Calculated properties

Crystal & Symmetry & System & Theory & Remark & Result \\
\hline
In-Ga-Zn oxide (amorphous, 1:3:2 metal atomic ratio) & - & In atom (with a share of the trapped electrons; neighbours O at 2.19, 2.26, 2.28, 2.33 and 2.39 Å; nearest metal Zn at 2.76 Å; 1.8 Å from the defect) at an O vacancy (charge 0; the missing O was bonded to 1 In and 2 Zn; nearest metals Zn at 1.8 Å, In at 1.8 Å, Zn at 1.8 Å, In at 3.4 Å and In at 3.4 Å) & LAK on r2SCAN geometries & such values missed their lab check, which had only other elements; a learned potential made the glass; the sign means little, as η is near 1 & quadrupole coupling C_Q of ¹¹⁵In -216 MHz; field-gradient asymmetry η 0.92 \\
pristine Ir(111) slab & - & band of the Ir-H stretch of IrH bonded to 9 Ir (one mode per cell) at the reacting site before the step Br* + H* → HBr (earlier: HBr dissociates at a bond to H), 1.0 nm² per periodic cell & DFT (PBEsol) & - & mean length of the stretching bonds 1.600 Å \\
In-Ga-Zn oxide (amorphous, 4:1:1 metal atomic ratio) & - & O atom (neighbours In at 2.04 Å (which has 4 O), In at 2.07 Å (5 O), In at 2.15 Å (5 O); 2.82 Å from the defect) at interstitial H (charge -1; as H on metal; nearest metals Zn at 1.7 Å, In at 1.8 Å, Ga at 2.8 Å, In at 3.3 Å and In at 3.4 Å) & LAK ΔSCF on r2SCAN geometries & not checked against measurements; a learned potential made the glass; usually not the lowest form at this charge; without the cell's charged background, about 0.2 eV higher per unit of positive charge & core-level O 1s binding-energy shift (relative to its element's mean in the defect-free film) -0.09 eV \\
bare (010) facet of the β polymorph of Ga$_{2}$O$_{3}$ & - & ordered monolayer of the amine C18H39N (R-NH2 → RNH2*, R = octadecyl), molecular coverage 4.37 nm⁻², 3 per periodic cell & rev-vdW-DF2 & not checked against measurements; the uncoated surface has a lower, rebuilt form; includes a rearrangement of the surface & reaction energy per molecule (from the uncoated surface and the gas, negative if favourable) -3.00 eV; reaction energy per area (from the uncoated surface and the gas, negative if favourable) -13.1 eV/nm² \\
amorphous oxide of In and Zn in the atomic ratio 1:3 & - & Zn atom (bonded to 4 O; 2.83 Å from the defect) at an O vacancy (charge +2; the missing O was bonded to 1 In and 2 Zn; nearest metals Zn at 2.2 Å, In at 2.2 Å, Zn at 2.2 Å, Zn at 2.5 Å and Zn at 2.8 Å) & r2SCAN meta-GGA & not checked against measurements; a learned potential made the glass; without the cell's charged background, about 0.2 eV higher per unit of positive charge; with the core hole its sign may differ & initial-state Zn 1s binding-energy shift (relative to its element's mean in the defect-free film) -0.32 eV; initial-state Zn 1s binding-energy shift (relative to the same atom without the defect) 0.06 eV \\
amorphous oxide of Ga and Zn in the atomic ratio 5:1 & - & O atom (bonded to 2 Ga and 1 Zn at 1.84 to 1.96 Å), pristine, quenched model 6 & HSE06 on r2SCAN geometries & such values missed their lab check; a learned potential made the glass & quadrupole coupling C_Q of ¹⁷O 3.91 MHz \\
amorphous HfO2 on amorphous In2O3 & - & O atom (bonded to 1 S at 1.64 Å and 2 Hf at 2.10 to 2.29 Å; bonded to the added S; 1.7 Å into the amorphous HfO2 from the interface) at an O vacancy with added S (charge +2; 2.6 Å into the amorphous HfO2 from the interface) in a stack & HSE06 ΔSCF & atoms' shifts narrowly missed their lab check; one small model of the interface; includes a wider rearrangement of the stack; includes this model's interface dipole & core-level O 1s binding-energy shift (relative to the mean line inside the amorphous In2O3 without the defect) 1.99 eV \\
Si–H bond cleavage in the silicon cluster model Si(SiH$_{3}$)$_{2}$F-H by NH$_{2}$O⁻ in aqueous solution & - & associative alternative to the lowest reaction path identified, at 1 M etchant with 3 more explicit waters & r2SCAN-D4/SMD//B3LYP-D4 & this method missed its lab check; rough, as a constrained structure stands in for a saddle & Gibbs energy barrier at 25 °C (largest rise from the reactants or any minimum reached first) 66.1 kJ/mol \\
amorphous Ga-Zn oxide (Ga:Zn = 1:5) & - & O atom (bonded to 4 Zn; 4.00 Å from the defect) at interstitial H (charge +1; as a hydroxyl; nearest metals Zn at 2.4 Å, Ga at 2.5 Å, Zn at 2.6 Å, Zn at 2.6 Å and Zn at 2.8 Å) & r2SCAN meta-GGA & such values missed their lab check; a learned potential made the glass; includes a lasting rearrangement of the glass & quadrupole coupling C_Q of ¹⁷O -1.81 MHz; field-gradient asymmetry η 0.53 \\
Rh(CO)$_{4}$ + HF abstraction channel of the gas-phase F + RhH(CO)$_{4}$ reaction & - & - & ωB97X-D3(BJ) & - & Hirshfeld charge on the Rh in the first product 0.12 e; F-H distance (new bond in the second product) 0.93 Å; F-H Mayer bond order (new bond in the second product) 0.97; Hirshfeld charge on the F in the second product -0.22 e \\
Au & Fm-3m & Na on Au's site & r2SCAN meta-GGA & - & Bader charge of Na 0.80 e; magnetic moment of Na 0 μB; relaxation volume 0.9 Å³; shortest Na-Au distance 2.92 Å \\
α-cristobalite SiO$_{2}$(101) terminated by 4.9 non-geminal single silanol groups per nm² & - & reaction O-WCl4* + Si2H6 → O-WHCl3* + SiH2(SiH3)Cl (ligand swap with a co-reactant; following O-H* + WCl5 → O-WCl4* + HCl; the grafted W is bonded to one O and one OH of the surface), in-plane supercell area 1.63 nm² & HSE06-D3(BJ)//r2SCAN+rVV10 & not checked against measurements; the reference surface relaxed to a lower form & adsorption energy before reaction (negative if bound) -0.46 eV; reaction energy (from the separated reactants to the separated products) 0.22 eV; reaction energy (from the separated reactants to the separated products, at the best site found) 0.28 eV; reaction energy (from the separated reactants to the adsorbed products, before desorption) -0.41 eV; desorption energy of the gaseous product 0.63 eV \\
cluster of 2 Mn atoms on Si(111) terminated by a single H on each top Si atom & - & minimum-energy geometry found, adsorbate–surface reaction allowed & r2SCAN+rVV10 & it reacts with the surface, and a lower structure may well be missing; its magnetic state differs between methods & shortest Mn-Mn distance within the cluster 2.76 Å; shortest distance to a surface H atom 1.65 Å; net Hirshfeld spin moment on the cluster 0.2 μB; adhesion energy against the free cluster frozen in this shape (positive if bound) 2.88 eV \\
rutile titanium dioxide & P4$_{2}$/mnm & titanium vacancy defect (v$_\text{Ti}$), N↑ − N↓ equivalent to 1 μB at q = -1 and 0 μB at q = -2, higher-lying local minimum at q = -2 & DD-r2SCAN & one charge is never the lowest (negative U); depends on the cell's size; the host also self-traps holes; from an extrapolated curve; such barriers missed their lab check, and real ones can be far lower & classical capture barrier from the configuration-coordinate curves (hole capture at charge -2) 0.01 eV \\
amorphous oxide of In and Zn in the atomic ratio 1:2 & - & O atom (bonded to 1 In and 3 Zn; 3.32 Å from the defect) at an O vacancy holding two H (charge +2; as one H on metal and a hydroxyl; the missing O was bonded to 2 In and 2 Zn; nearest metals Zn at 1.9 Å, In at 2.4 Å, Zn at 2.7 Å, In at 2.7 Å and Zn at 3.1 Å) & HSE06 on r2SCAN geometries & such values missed their lab check; a learned potential made the glass & quadrupole coupling C_Q of ¹⁷O -2.67 MHz \\
step NH$_{3}$* + Br* -> NH$_{2}$* + HBr* over Al-terminated D0₂₃ ZrAl$_{3}$(110) & - & - & optB88-vdW//rev-vdW-DF2 & not checked against measurements & reaction energy (each species adsorbed separately) 1.02 eV \\